According to r²SCAN, an O atom (bonded to 2 In and 1 Ga; to 3 In and 1 Ga without the defect; 3.40 Å from the defect) at an O vacancy (charge +2; the missing O was bonded to 1 In, 2 Ga and 1 Zn; nearest metals Ga at 1.9 Å, Ga at 2.0 Å, Zn at 2.1 Å, In at 2.5 Å and Zn at 3.7 Å) in a-InGaZnO₄ (low density, 5.24 g/cc) (remark: not checked against measurements; a learned potential made the glass; includes a lasting rearrangement of the glass; without the cell's charged background, about 0.2 eV higher per unit of positive charge; with the core hole its sign may differ) has an O 1s binding energy shift in the initial-state approximation, relative to the O mean in the pristine film of 0.27 eV and an O 1s BE shift (initial state only, same atom, defective minus pristine) of 0.17 eV.